Simulation summary

- Sn2IF3 (space group C2221, No. 20): r2SCAN + spin-orbit coupling r2SCAN gap with SOC 2.74 eV